DFT results

Compound  Symmetry  Method  Remark  net magnetic moment μ [μB per atom]
Nb2O7C  P-1, triclinic  DFT (r2SCAN)  -  0.00
Ga5ZnNiCo  Pmn21, orthorhombic  r²SCAN+rVV10  -  0.00
nickel selenite  Pnma, orthorhombic  r²SCAN+U  -  0.00
Ga6Er  P4/nbm, tetragonal  DFT (r2SCAN)  4f moments left out  0.00
Mo3AgO10  P2/c, monoclinic  r²SCAN+U  -  0.00
tungsten ditelluride  Pnma, orthorhombic  r²SCAN+rVV10  -  0.00
Zn2Ni5NbSb2  I4/mmm, tetragonal  DFT (r2SCAN)  the magnetic order is undecided  0.00
Ti6Al6Mg11O32  R-3m, rhombohedral  r²SCANh  -  0.00
ZrYGe2  P21/m, monoclinic  r²SCAN+rVV10  -  0.00
CsY3Zr5N9  P63mc  r²SCAN+rVV10  -  0.00
CaYPt2  P4/mmm  DFT (r2SCAN)  -  0.00
WCa4O7  P21, monoclinic  hybrid DFT (HSE06)  -  0.00